When TaNb2W3 (space group P4/mmm) is calculated with GGA-PBEsol (remark: without LO-TO splitting), the maximum zone-center phonon frequency (no LO-TO splitting) is 250 cm^-1.